First-principles data

formula	space group	functional	result
BaFe₂P₂	I4/mmm, No. 139	r2SCAN	maximum local spin magnetic moment μ_spin within a sphere 2.55 Bohr magnetons
MgScZr₂N₄	Imma, No. 74	r2SCAN	worst-axis resistivity scaling figure of merit ρ0 × λ 19.1 ×10⁻¹⁶ Ω m²